At the ωB97M-V//ωB97X-D3(BJ) level, gaseous GaMe(NHtBu)⁺ (cation of: (tert-butylamido)(methyl)gallium) shows a lowest-energy spin multiplicity of 1.